DFT results

HSE06 predicts that V_Sr× in Y3MgSr3S8 (space group R-3m) (30-atom simulation cell, with respect to the elemental phases) (remark: doubtful: it includes the strain energy of another functional's geometry) has a formation enthalpy of 1.90 eV.

B1WC predicts that ordered Sn0.125Ge0.625Si0.25 (space group Pm) (remark: doubtful) has a calculated largest energy gap near the Fermi level of 0.207 eV and a calculated occupied-unoccupied gap of 0.207 eV.

r²SCAN-L gives Al5TaTi4 (space group P4/mmm) a density of states within about 0.4 eV of the Fermi energy of 0.783 states/eV per atom.

HSE06 gives Nb_Sc in In3Zn3Sc2 (space group Pmmm) (substituted fraction x = 1/8) a substitution energy E_sub of 0.96 eV.

PBEsol predicts that Gd_Ca in Ru2Ca2O7 (space group I41/amd) (substituted fraction x = 1/8) has a near-E_F spin polarization of 0.25 % and a largest single-site spin moment (m_max) of 6.799 Bohr magnetons.

r²SCAN gives AgCu3Si2S2Se4 (space group P1) an electron effective mass m* of 0.18 m_e.

r²SCAN predicts that the (10-10) surface of MgCuP (space group P63mc) (10.2 Å film) (remark: doubtful) has a work function Φ of 4.18 eV.

PBEsol predicts that vanadium on the Fe site in L12 PtFe3 (space group Pm-3m) (substituted fraction x = 1/24) (remark: doubtful) has a lattice parameter a of 3.669 Å, a mean distance between the dopant and its 12 nearest neighbours of 2.588 Å and a relative change in volume per atom of -0.337 %.

SevenNet-0 (machine-learned potential) gives the (110) surface plane of GaCu2AgS4 (space group Pmn21) (film thickness 9.7 Å) a surface energy γ of 0.26 J m⁻².

r²SCAN predicts that Hg_Al in Al2LaBaGe2 (space group P-3m1) (substituted fraction x = 1/8) has a lattice parameter a of 4.330 Å, a length of lattice vector c of 9.709 Å, a mean distance between the dopant and its 3 nearest neighbours of 2.588 Å and a relative change in volume per atom of 1.099 %.

r²SCAN gives Cu2IrMg3 (space group P-3m1) a lattice parameter a of 4.386 Å and a length of lattice vector c of 10.77 Å.

HSE06 gives HgSbTeI (space group Cm) an electron effective mass m* of 0.25 m_e.